Computed values

Crystal  Symmetry  System  Functional  Remark  Result
amorphous In-Ga-Zn-O (In:Ga:Zn = 2:2:1)  -  O atom (bonded to 2 In and 1 Ga; 3.64 Å from the defect) at interstitial H (charge -1; as a hydroxyl; nearest metals In at 2.6 Å, In at 2.8 Å, In at 2.9 Å, Ga at 3.0 Å and In at 3.1 Å)  DFT-r2SCAN  such values missed their lab check; a learned potential made the glass; the structure isn't a minimum in HSE06; metals trap two of the electrons, and in HSE06 such forms are almost never as stable as charge +1; includes a lasting rearrangement of the glass  electric quadrupole coupling constant C_Q of the O-17 nucleus 4.83 MHz; η<sub>Q</sub> 0.85
bare W(110)  -  MoCl5 adsorbed on a full inhibitor layer of methanesulfonic acid (bound by MeSO3H → CH3SO3* + ½ H2; 6.1 per nm²), 1.48 nm² cell  rev-vdW-DF2//r2SCAN+rVV10  not checked against measurements; the adsorbed precursor is ionized, so this holds only at about one per cell  molecular E<sub>ads</sub>, negative for exothermic adsorption -1.65 eV
AlN(10-10), with one F on each top Al and one H on each top N, after replacing 3.2 N per nm² by 3 F each  -  A = 0.93 nm² per surface cell  r2SCAN+rVV10  a rebuilt layer, which a real surface needn't reach  no. of broken back bonds (whole cell) 6
elementary step MoO<sub>2</sub>* → MoO* + O* on Si-terminated MoSi<sub>2</sub>(10-11) (hexagonal phase)  -  -  RPBE//rev-vdW-DF2  this method puts whole depositions too far uphill  ΔE<sub>r</sub> (each adsorbed species calculated separately) 0.26 eV
hydroxylated α-Al<sub>2</sub>O<sub>3</sub>(0001) surface with 15.3 bridging OH groups per nm²  -  F atom (bonded to Sn; accepting 2 H bonds from O; one of 2 alike) of intact adsorbed SnF4, coverage 0.73 × 10¹⁴ cm⁻²  r2SCAN on r2SCAN+rVV10 geometries  at best metastable, as a reacted form is lower; a bond of the surface opens  atoms-in-molecules (AIM) charge on F in the ground state -0.75 e; Bader charge of F with the core hole (hole charge included) 0.00 e; core-hole-induced increase in the adsorbate's Bader electron count (overestimates CT) 0.19; highest minus lowest initial-state F 1s core-level shift (CLS) among like atoms 0.15 eV
aqueous acid–base equilibrium [Al(C<sub>6</sub>H<sub>5</sub>O<sub>7</sub>)(H<sub>2</sub>O)<sub>3</sub>] ⇌ H⁺ + [Al(C<sub>6</sub>H<sub>5</sub>O<sub>7</sub>)(OH)(H<sub>2</sub>O)<sub>2</sub>]⁻  -  ligand, in any protonation state: citrate  ωB97M-V/C-PCM//B3LYP-D4 with no outer waters and a literature proton hydration energy  the same calculation in ωB97M-V/SMD missed its lab check  pK_a at 25 °C 2.7
bare Mo(110) slab  -  Ru atom (bonded to 6 C, and to 4 Mo of the surface) of intact adsorbed Ru(EtCp)2, coverage 0.89 × 10¹⁴ cm⁻²  r2SCAN+rVV10  partly dissociated, with a bond stretched by over 18%  minimum Ru–C bond length 2.17 Å; max. Ru-C bond distance 2.28 Å; distance from Ru to the nearest surface Mo atom 2.65 Å; longest adsorbate–surface Ru–Mo bond 3.04 Å; z − z(top heavy atom of the adsorbate-free surface) 2.2 Å
dissociative electron attachment to gas-phase SiClI<sub>2</sub> yielding SiI<sub>2</sub>⁻ + Cl  -  -  CCSD(T)//ωB97X-D3(BJ)  not checked against measurements  thermochemical onset at 0 K 1.10 eV
elemental silicon  -  interstitial Cu, defect charge +1, concentration 1e20 cm⁻³, carrier-phonon scattering not included  r2SCAN + T-matrix and Boltzmann transport  this method missed its lab check on dopants that give free carriers; rough, as an atom is too loosely held to be harmonic  LTC at room temperature with the defect modelled as massless and altering only the interatomic force constants 121 W/(m K)
Al<sub>3</sub>Li  Pm-3m  Al-rich by 0.2 at.%  PBEsol + dilute-defect thermodynamics  the same calculation in r2SCAN missed its lab check on diffusion in compounds; a lower path may exist  effective diffusion activation energy at 300 °C, Li-site vacancy mechanism, E<sub>f</sub> + E<sub>m</sub> 1.80 eV
Ru(0001), with a quarter layer of O in hcp hollows (2×2)  -  Al atom (bonded to 3 N, and to O of the surface) of intact adsorbed Al(NMe2)3, coverage 0.99 per nm²  PBEsol ΔSCF on r2SCAN+rVV10 geometries  not checked against measurements  core-level Al 2p3/2 binding-energy shift (relative to Al bonded to 3 N in gaseous Al(NMe2)3, after adding the adsorbate-free surface's work function) -0.30 eV
amorphous SiO<sub>2</sub> with 4.1 OH/nm²  -  reaction O-[C3H9Si]* + MoCl5 → O-MoCl4* + [C3H9Si]Cl at a full inhibitor layer of (dimethylamino)trimethylsilane (bound by SiMe3(NMe2) + H* → SiC3H9* + C2H7N; 2.8 per nm²), less one molecule per cell,, cell footprint 1.45 nm², gas pressure set to 10 Pa  transition-state theory on optB88-vdW//r2SCAN+rVV10  not checked against measurements; an unconfirmed saddle; one patch of a glass that a learned potential made; the slab has a lower form; with estimated vibrations  base-10 logarithm of the per-site net rate in s⁻¹ at 250 °C, assuming no competing reactions -10.3; base-10 logarithm of the per-site net rate in s⁻¹ at 400 °C, assuming no competing reactions -8.2; base-10 logarithm of the per-site net rate in s⁻¹ at 550 °C, assuming no competing reactions -6.8
reaction Co(iPr-amd)2* → Co(CH3CH(CH2)NC(CH3)NCH(CH3)CH3)(iPr-amd)* + H* on Al/Co-terminated CoAl(110)  -  iPr-amd: N,N'-diisopropylacetamidinate  harmonic transition-state theory on rev-vdW-DF2  this method missed its lab check on barriers; the program warned about an electronic state  log10(k<sub>1</sub>/s⁻¹), forward step, T = 200 °C 5.8; log10(k<sub>1</sub>/s⁻¹), forward step, T = 300 °C 6.5; log10(k<sub>1</sub>/s⁻¹), forward step, T = 400 °C 7.0
hexagonal La<sub>2</sub>O<sub>3</sub> with a bare (0001) surface  -  C atom (in C2H6N; bonded to 3 H and N, and to La of the surface; C-N 1.47 Å, C-surface La 3.06 Å) of the adsorbed product of the step Hf(NMe2)4 → Hf(NMe2)3* + NMe2*, coverage 0.83 × 10¹⁴ cm⁻²  r2SCAN ΔSCF on r2SCAN+rVV10 geometries  not checked against measurements; the product may have lower forms  initial-state C 1s CLS vs C bonded to 3 H and N in Hf(NMe2)4(g) 0.13 eV
amorphous TiO<sub>2</sub> with 4.1 OH/nm²  -  inhibitor layer of butanethiol (bound by BuSH + OH* → C4H9S* + H2O), slab cell with a surface area of 1.46 nm²  HSE06-D3(BJ)//r2SCAN+rVV10  r2SCAN+rVV10 missed its lab check on layers' densities and losses; one patch of a glass that a learned potential made; the full layer is unfavourable at 200 °C and 100 Pa  reaction energy per newly adsorbed molecule as the surface density rises from 2 to 2.7 molecules/nm² -0.04 eV; reaction energy per newly adsorbed molecule as the surface density rises from 2.7 to 3.4 molecules/nm² 0.36 eV
the gas-phase oxidative addition RhCl3 + SiH4 → RhH(SiH3)Cl3  -  -  ωB97M-V//ωB97X-D3(BJ)  this method missed its lab check on activation energies; a ground state's spin is unsure  H(TS) − ΣH(isolated starting reactants) at 298 K for step 1 of 2 on the singlet path -50.3 kJ/mol
grain-boundary diffusion of N along the Σ11 (113)[1-10] symmetric tilt boundary of fcc Rh  -  -  RPBE  the same calculation in r2SCAN missed its lab check  migration activation energy E<sub>m</sub> of the N interstitial along [1-10] 0.79 eV; migration activation energy E<sub>m</sub> of the N interstitial along [33-2] 0.87 eV
a free-standing (011) film of 8 cation layers cut from polar orthorhombic (Pca21) ZrO2  -  polar axis c, with 3 × (O replaced by 2 F) on each face per 38 Å² cell  r2SCAN+rVV10  not checked against measurements; includes the effect of the field from its faces' net charge  half the slab's total excess 2D stress along the 5.27 Å lattice vector (tensile positive) -0.32 N/m; surface excess stress per side of the slab, at right angles to the 5.27 Å cell axis (negative if compressive) 0.40 N/m; magnitude of the shear component of the excess stress per face along the 5.27 Å axis 0.38 N/m
amorphous-phase InGaZnO<sub>4</sub>  -  O atom (bonded to 1 In and 2 Ga at 1.83 to 2.15 Å), defect-free quenched configuration #6  LAK on r2SCAN geometries  such values missed their lab check; a learned potential made the glass  electric quadrupole coupling constant C_Q of the O-17 nucleus 4.93 MHz
two-atom system of uncharged N and Ti in free space  -  lowest state found, referenced to the free atoms  scalar-relativistic r2SCAN  not checked against measurements  pair potential V(r) at r = 0.35 Å 962.9 eV; pair potential V(r) at r = 0.4 Å 697.8 eV; pair potential V(r) at r = 0.45 Å 518.9 eV; pair potential V(r) at r = 0.5 Å 387.1 eV; pair potential V(r) at r = 0.6 Å 211.1 eV
NH<sub>2</sub>/NH-terminated β-Si<sub>3</sub>N<sub>4</sub>(0001) (6.0 NH<sub>2</sub> nm⁻², 6.0 NH nm⁻²)  -  band of the symmetric C-H stretch of CH3 bonded to Si (2 modes per cell) at the reacting site after the step N-H* + SiMe2(NMe2)2 → N-SiMe2(NMe2)* + HNMe2, A<sub>cell</sub> = 1.5 nm²  rev-vdW-DF2  such values missed their lab check in r2SCAN+rVV10; the product may have lower forms  intensity-weighted band center in the harmonic approximation 2925 cm-1
dissociation of NH<sub>2</sub>Br into NHBr and H in the gas phase  -  -  ωB97M-V//ωB97X-D3(BJ)  not checked against measurements  bond strength (BDE, 0 K) 3.97 eV
reaction Ir(hfac)(CO)2* → Ir(CF3C(O)CC(CF3)O)(CO)2* + H* on Ir(111)  -  hfac: hexafluoroacetylacetonate  RPBE//rev-vdW-DF2  -  E<sub>a</sub> from the adsorbed reactant 1.00 eV; transition-state energy relative to the gas-phase reactant 0.93 eV
H_i defect in amorphous In-Ga-Zn oxide, cation ratio In:Ga:Zn = 4:2:3  -  mean across samples  HISS + transition-state theory with r2SCAN prefactors  a learned potential made the glass; the activation energy is too high, to judge by measurements  log10(D [cm²/s]) (q = +1, T = 100 °C) -21.0; log10(D [cm²/s]) (q = +1, T = 200 °C) -16.7; log10(D [cm²/s]) (q = +1, T = 300 °C) -13.9; log10(D [cm²/s]) (q = +1, T = 400 °C) -11.9
TiAlN<sub>2</sub>  I4<sub>1</sub>/amd  migration of the H interstitial, highest saddle point for diffusion in the (001) plane, H coordinated by 1 N and 2 Ti  DFT-r2SCAN  rough, from a coarse k-mesh  relaxation volume ΔV<sub>rel</sub> 3.3 Å³
bare aluminum (111) substrate  -  band of the Al-Cl stretch of Cl bonded to Al and Mo (mixed with the motion of the slab's own bonds; 3 modes per cell) at the reacting site after the step MoOCl4 → MoOCl3* + Cl*, A<sub>cell</sub> = 1.1 nm²  r2SCAN+rVV10  not checked against measurements; the product may have lower forms  infrared intensity per cell for polarization perpendicular to the surface 12 km/mol
B-ditantalum pentoxide  -  Mo-on-Ta substitution  DD-RSH-CAM  less sure for a partly filled d or f shell  transition level ε(0/+) measured from the VBM 3.25 eV; transition level ε(0/+) measured down from the CBM 2.40 eV
bare Pt(111)  -  bis(cyclopentadienyl)dihydridomolybdenum adsorbed, 1.07 nm² cell, gas at 10 Pa  transition-state theory on rev-vdW-DF2//r2SCAN+rVV10  this method missed its lab check on desorption; its electronic state is in doubt; the adsorbed molecule has a nearly broken bond  base-10 logarithm of the equilibrium fractional coverage of the intact adsorbate at 250 °C, without reactions 0.0
nickel monoaluminide  Pm-3m  step along [011] on the Al-terminated (100) surface, unreconstructed single-layer step, from vicinal (5 -1 1) with terrace width 10.1 Å, most stable edge termination in PBEsol at midpoint chemical potentials, its lowest-coordinated atom being 7-fold coordinated Al, deficient by 1 Al per period relative to the bulk and terraces  RPBE on rescaled PBEsol geometries  the same calculation in r2SCAN+rVV10 missed its lab check  step formation energy per period at chemical potentials midway between the elemental limits 143 meV; step formation energy β per unit length (chemical potentials halfway between the elemental limits) 34.6 meV/Å; E<sub>step</sub> per period (Ni-rich, μ_Ni = μ of pure Ni) -502 meV; E<sub>step</sub> per period (Al-rich, μ_Al = μ of pure Al) 787 meV
the gas-phase dissociative ionization e⁻ + [CuCl]2 → CuCl⁺ + CuCl + 2 e⁻  -  -  PBE0-D3(BJ)//ωB97X-D3(BJ)  not checked against measurements  thermochemical onset at 0 K 12.14 eV
the gas-phase dissociative electron attachment e⁻ + GaHCl2 → GaHCl⁻ + Cl  -  -  ωB97M-V//ωB97X-D3(BJ)  not checked against measurements  thermochemical onset at 0 K 2.33 eV
amorphous-phase In<sub>2</sub>O<sub>3</sub>  -  In atom (bonded to 6 O at 2.09 to 2.53 Å), defect-free quenched configuration #1  DFT-r2SCAN  such values missed their lab check, which had only other elements; a learned potential made the glass  QCC C_Q for In-115 -270 MHz; η<sub>Q</sub> 0.60